Calculated properties

subsurface interstitial Cl under the Rh(100) surface, 1.7 Cl atoms/nm², most stable site 2.15 to 4.3 Å deep; rev-vdW-DF2 (remark: a host atom moved far off its site); largest displacement of a host atom 1.44 Å; strain energy of the host lattice 3.59 eV
subsurface interstitial H under the Ir(111) surface, 1.7 H atoms/nm², most stable site 2.15 to 4.3 Å deep; rev-vdW-DF2; largest displacement of a host atom 0.06 Å; strain energy of the host lattice 0.16 eV
transition state of hydrogen in-diffusion at the (111) surface of platinum, 2.1 H atoms/nm², between its most stable site up to 2.15 Å deep and that 2.15 to 4.3 Å deep; rev-vdW-DF2; largest displacement of a host atom 0.12 Å; strain energy of the host lattice 0.28 eV
surface-bound atomic nitrogen on tungsten (110), the most weakly bound atom of an adsorbed layer of 5.3 N atoms/nm² (3 per cell), with the others left on the surface, most stable site; rev-vdW-DF2; largest displacement of a host atom (in the cell, from all its N atoms together) 0.19 Å; strain energy of the host lattice (in the cell, from all its N atoms together) 0.54 eV
subsurface oxygen occupying an interstitial position in Si-terminated Mo3Si(110), 1.5 O atoms/nm², most stable site 2.15 to 4.3 Å deep; rev-vdW-DF2; largest displacement of a host atom 0.43 Å; strain energy of the host lattice 1.37 eV
interstitial N in the subsurface of Si-terminated tetragonal WSi2(112), 1.2 N atoms/nm², most stable site up to 2.15 Å deep; rev-vdW-DF2; largest displacement of a host atom 1.14 Å; strain energy of the host lattice 1.78 eV
C in-diffusion saddle point for the mixed Al–Rh termination of RhAl(110), 1.3 C atoms/nm², between its most stable site on the surface and that up to 2.15 Å deep; rev-vdW-DF2; largest displacement of a host atom 1.13 Å; strain energy of the host lattice 1.58 eV
subsurface interstitial H under the Si-terminated CoSi2(111) surface, 2.0 H atoms/nm², most stable site 2.58 to 5.16 Å deep; rev-vdW-DF2; largest displacement of a host atom 0.20 Å; strain energy of the host lattice 0.19 eV
atomic O on the Si-terminated IrSi(011) surface, axes b < a < c, 1.3 O atoms/nm², most stable site; rev-vdW-DF2; largest displacement of a host atom 0.25 Å; strain energy of the host lattice 0.27 eV
interstitial H in the Mo(110) subsurface, 1.8 H atoms/nm², most stable site 2.15 to 4.3 Å deep; rev-vdW-DF2; largest displacement of a host atom 0.11 Å; strain energy of the host lattice 0.21 eV
atomic N on the Si-terminated tetragonal MoSi2(112) surface, the most weakly bound atom of an adsorbed layer of 4.8 N atoms/nm² (4 per cell), with the others left on the surface, most stable site; rev-vdW-DF2; largest displacement of a host atom (in the cell, from all its N atoms together) 0.65 Å; strain energy of the host lattice (in the cell, from all its N atoms together) 1.78 eV
interstitial Cl in the Ru(0001) subsurface, 1.7 Cl atoms/nm², most stable site 2.15 to 4.3 Å deep; rev-vdW-DF2 (remark: metastable, as a structure with a displaced host atom lies over 1 eV lower); largest displacement of a host atom 0.89 Å; strain energy of the host lattice 4.90 eV
subsurface H interstitial in NiAl(110) (Al/Ni termination), the most weakly bound atom of an adsorbed layer of 10.0 H atoms/nm² (7 per cell), with the others left on the surface, most stable site 2.15 to 4.3 Å deep; rev-vdW-DF2; largest displacement of a host atom (in the cell, from all its H atoms together) 0.20 Å; strain energy of the host lattice (in the cell, from all its H atoms together) 0.74 eV
the transition state for diffusion of H into the Al/Ir-terminated IrAl(110) surface, the most weakly bound atom of an adsorbed layer of 9.8 H atoms/nm² (5 per cell), with the others left on the surface, between its most stable site on the surface and that up to 2.15 Å deep; rev-vdW-DF2 (remark: the saddle leads to a state with another adatom moved); largest displacement of a host atom (in the cell, from all its H atoms together) 0.32 Å; strain energy of the host lattice (in the cell, from all its H atoms together) 0.53 eV
transition state for diffusion of O into the Ni-terminated δ-Ni2Si(100) surface, axes b < a < c, the most weakly bound atom of an adsorbed layer of 5.7 O atoms/nm² (3 per cell), with the others left on the surface, between its most stable site up to 2.15 Å deep and that 2.15 to 4.3 Å deep; rev-vdW-DF2 (remark: a whole plane shifted sideways, so it may depend on the slab's size); largest displacement of a host atom (in the cell, from all its O atoms together) 1.04 Å; strain energy of the host lattice (in the cell, from all its O atoms together) 3.24 eV
subsurface interstitial H under the Cu(111) surface, 2.0 H atoms/nm², most stable site up to 2.15 Å deep; rev-vdW-DF2; largest displacement of a host atom 0.08 Å; strain energy of the host lattice 0.09 eV
surface-bound atomic silicon on tantalum (110), 1.6 Si atoms/nm², most stable site; rev-vdW-DF2; largest displacement of a host atom 0.19 Å; strain energy of the host lattice 0.26 eV
transition-state structure for O diffusing into Al3Ta(110) (Al termination), the most weakly bound atom of an adsorbed layer of 10.0 O atoms/nm² (7 per cell), with the others left on the surface, between its most stable site up to 2.15 Å deep and that 2.15 to 5 Å deep; rev-vdW-DF2; largest displacement of a host atom (in the cell, from all its O atoms together) 1.34 Å; strain energy of the host lattice (in the cell, from all its O atoms together) 3.44 eV
interstitial H in the Pd(100) subsurface, 1.6 H atoms/nm², most stable site up to 2.15 Å deep; rev-vdW-DF2; largest displacement of a host atom 0.19 Å; strain energy of the host lattice 0.19 eV
interstitial O atom beneath the C54-TiSi2(111) surface with Si termination, axes a < b < c, the most weakly bound atom of an adsorbed layer of 10.3 O atoms/nm² (7 per cell), with the others left on the surface, most stable site 2.15 to 4.3 Å deep; rev-vdW-DF2 (remark: the clean surface is partly reconstructed); largest displacement of a host atom (in the cell, from all its O atoms together) 1.05 Å; strain energy of the host lattice (in the cell, from all its O atoms together) 4.68 eV
atomic O on the Al-terminated θ-CuAl2(001) surface, the most weakly bound atom of an adsorbed layer of 9.6 O atoms/nm² (7 per cell), with the others left on the surface, most stable site; rev-vdW-DF2 (remark: the layer reconstructs the surface, and other reconstructions may be lower); largest displacement of a host atom (in the cell, from all its O atoms together) 1.48 Å; strain energy of the host lattice (in the cell, from all its O atoms together) 3.49 eV
O in-diffusion saddle point for the mixed Al–Sc termination of Al3Sc(111), 1.1 O atoms/nm², between its most stable site on the surface and that up to 2.15 Å deep; rev-vdW-DF2; largest displacement of a host atom 0.48 Å; strain energy of the host lattice 0.48 eV
atomic S on the Al(111) surface, 2.0 S atoms/nm², most stable site; rev-vdW-DF2; largest displacement of a host atom 0.13 Å; strain energy of the host lattice 0.15 eV
subsurface nitrogen occupying an interstitial position in Si-terminated ZrSi2(021), axes c < a < b, 1.6 N atoms/nm², most stable site 2.58 to 5.16 Å deep; rev-vdW-DF2; largest displacement of a host atom 0.29 Å; strain energy of the host lattice 0.74 eV